interstitial O near the interface of amorphous HfO2 on amorphous In3GaZn2O8, 4.3 Å into the amorphous In3GaZn2O8 from interface 2, bonded to 2 In + 2 Zn at charge +2, bonded to 3 In + 1 Zn at charge -2 / HSE06 (remark: one site in one model) / net spin moment (charge state -1) 1 μB / length of the O atom's shortest bond, to In (charge state -1) 2.087 Å / intrinsic atomic orbital (IAO) charge of the O atom (charge state -1) -0.88 e / largest Hirshfeld spin of one atom, on O (charge state -1) 0.70 μB
N_O with added H near the a-SiO<sub>2</sub>/a-InGaZnO<sub>4</sub> interface, 3.0 Å into the amorphous InGaZnO4 from interface 1 / HSE06 (remark: one site in one model; the passivant doesn't stay bonded at the defect) / net spin moment (charge state +2) 0.00 μB